Calculated properties

A C-on-O substitution next to a Ti-on-Zr substitution in monoclinic zirconium(IV) oxide (P21/c, #14) (charge -1, spin 1/2, on the O site with 4 Zr at a mean 2.21 Å, about C1 symmetry, nucleus: Zr with 6 O at 2.04 to 2.30 Å and 1 C at 2.35 Å, 2.35 Å from the atom with the most spin) was studied in PBEsol on HSE06 geometries (remark: hardly checked against measurements for such a metal; this charge is never the stable one; the isotropic part lacks core polarization), where its axial ⁹¹Zr hyperfine coupling b (A∥ = a + 2b) equals -14.4 MHz.
A Mg-on-Hf substitution next to a W-on-Hf substitution in hafnium zirconate (HfZrO4) (Pc, #7) (polar orthorhombic phase, Hf and Zr in alternate (001) planes, charge -2, spin 1, about C1 symmetry, nucleus: Zr with 7 O at 2.03 to 2.26 Å, 3.4 Å from the atom with the most spin) was studied in r²SCAN on HSE06 geometries (remark: hardly checked against measurements for such a metal; the isotropic part lacks core polarization; in a test radical the isotropic part was over 25% off the all-electron value), where its axial ⁹¹Zr hyperfine coupling b (A∥ = a + 2b) equals 0.32 MHz.